Formula & System & Functional & Remark & Result \\
\hline
α-cristobalite SiO2(101) with 4.9 single silanols per nm² & band of the torsion of OH bonded to Hf (the lower in wavenumber of 2 such; one mode per cell) at the reacting site after the step O-Hf(C5H5)(NMe2)(OH)* + H2O → O-Hf(C5H5)(OH)2* + HNMe2 (earlier: HfCp(NMe2)3 binds at O-H and loses NMe2 as HNMe2, then H2O replaces the grafted group's NMe2 with OH, releasing HNMe2), 1.6 nm² cell & rev-vdW-DF2 & such values missed their lab check in r2SCAN+rVV10; the product may have lower forms; less sure, as it couples to atoms that were held & harmonic wavenumber 463 cm-1 \\
4H-silicon carbide & complex of a gallium-on-silicon substitution and a phosphorus-on-silicon substitution, 4H polytype, charge 0, Cs symmetry, atom: the defect's P, with 4 C as neighbours & PBEsol at r²SCAN's lattice & - & single-atom (Einstein) wavenumber (stiffest axis, with all other atoms held) 530 cm-1 \\
vacant O site near the boundary between HfO$_2$ and GaN(0001) & 3.7 Å into the amorphous HfO2 from interface 1, the Ga face, (0001), of GaN against HfO2, at a site bonded to 3 Hf, Fermi level at the VBM of GaN, against O2 molecules & HISS & one site in one model; not converged with the cell's size; not checked against measurements & formation energy (charge +1) 1.94 eV \\
hydroxylated wurtzite ZnO(0001), with 5.6 bridging OH per nm² & N atom (in C5H15N2Sn; bonded to 2 C and Sn) of the adsorbed product of the step O-H* + SnMe(NMe2)3 → O-SnMe(NMe2)2* + HNMe2, coverage 0.92 per nm² & PBEsol ΔSCF on r²SCAN+rVV10 geometries & its lab check passed, but had no case like this; the slab has an unscreened polarization field; the slab's own field lowers the top's lines by roughly 0.2 eV against the substrate's; the product may have lower forms & core-level N 1s binding energy (from the vacuum level of the adsorbate-free surface, calibrated to one measured line) 401.06 eV \\
La,P-codoped polar orthorhombic HfO$_2$ (Pca2₁) with 3.12% La and 3.12% P on the cation sites & stress-free, one quasi-random Hf30LaPO64 cell, uniform polarization reversal with the polar and spacer layers swapping roles & r²SCAN+rVV10 & not checked against measurements; another path to the same state is lower & switching barrier 93.9 meV per formula unit \\
monocation [SrBr(H$_2$O)$_6$]⁺ in water solution & pentagonal bipyramidal, singlet & B3LYP-D4/C-PCM with no outer waters & - & highest harmonic wavenumber 3852 cm-1 \\
pristine ruthenium (0001) substrate & C atom (in C5H4; bonded to H and 2 C, and to Ru of the surface; C-C 1.41 to 1.47 Å, C-surface Ru 2.46 Å; one of 2 alike) of the adsorbed product of the step C5H5* → C5H4* + H* (earlier: Cp is adsorbed alone), coverage 0.99 per nm² & PBEsol ΔSCF on r²SCAN+rVV10 geometries & not checked against measurements; the product may have lower forms & core-level C 1s binding-energy shift (relative to C bonded to H and 2 C in gaseous CpH, C-C 1.35 to 1.46 Å, after adding the adsorbate-free surface's work function) -1.06 eV \\
In-Ga-Zn oxide (amorphous, 5:1:6 metal atomic ratio) & O atom (bonded to 3 In and 1 Zn at 2.03 to 2.34 Å), defect-free, quenched sample 5 & r²SCAN with semicore states & such values missed their lab check; a learned potential made the glass & quadrupole coupling C_Q of ¹⁷O -3.30 MHz \\